Task: estimate the RPBE + transition-state theory with r2SCAN vibrations result for TiSi₂ (Fddd) (Si-rich by 0.2 at.%, a < b < c) (remark: the same calculation in r2SCAN missed its lab check on diffusion in compounds; leaves out a mechanism that could be faster; a lower path may exist).
Answer: activation energy for net-transport (not tracer) diffusion of Ti along the b axis at 300 °C 4.00 eV, log₁₀ of the b-axis Ti diffusivity for net mass transport (not the tracer diffusivity) in cm²/s at 100 °C -56.1, log₁₀ of the b-axis Ti diffusivity for net mass transport (not the tracer diffusivity) in cm²/s at 300 °C -37.2 and log₁₀ of the b-axis Ti diffusivity for net mass transport (not the tracer diffusivity) in cm²/s at 400 °C -32.0